## Fm-3m NaF(100) on R-3m RbYS2(11-20)
r²SCAN+rVV10 results
work of separation: 0.486 J/m²
shortest distance across: 2.30 Å
interface dipole: -1.34 eV